| formula | symmetry | system | theory | remark | result |
|---|---|---|---|---|---|
| Li3(SO4)Cl | P4/nmm | ion: Li, by: vacancy, directions: 1 | r2SCAN (on a learned potential's structures, which DFT didn't relax again where its forces were small, with any size correction from that potential's own relaxations) | - | migration barrier for Li by vacancies 0.14 eV |
| Cu2BeS2 | P41212 | - | r²SCAN | - | density 4.13 g/cm³; energy above competing phases 84 meV/atom; cohesive energy 4.04 eV/atom |
| Co3CuAl4 | Im-3m | - | r²SCAN | - | volume 11.8 Å³ per atom |
| YbNiAl | P-62m | - | r²SCAN | - | net moment 0.00 μB per atom |
| IrGa | P213 | (111) slab | r²SCAN | - | surface energy 1.90 J/m² |
| +0.45%-strained Si with [B] = 2 × 10¹⁴ cm⁻³ | - | - | effective-mass theory with HSE06 parameters and dopant level | the next with an even envelope | splitting to the next level 26.9 meV |
| LaAuAs2 | Pnma | - | r2SCAN+rVV10 | - | energy of formation -0.94 eV per atom |
| CsBaP7 | P21/m | - | r2SCAN+rVV10 | - | energy of formation -0.55 eV per atom |
| LiGaSnO4 | P4122 | - | r2SCAN+rVV10 | - | density-of-states mass of the electrons 0.32 mₑ; electron mass in the lightest direction 0.32 mₑ; electron mass in the heaviest direction 0.34 mₑ; electrons' distance to the next band at their edge 2.51 eV; density-of-states mass of the holes 11.75 mₑ; hole mass in the lightest direction 4.47 mₑ |
| strontium hydride iodide | P4/nmm | - | vdW-DF3-opt2 | - | energy of formation -1.26 eV per atom |
| HfSnO4 | Pmmm | - | r2SCAN+rVV10 | - | net moment 0.00 μB per atom |
| AuBe | Pm-3m | - | r²SCAN | - | net moment 0.00 μB per atom |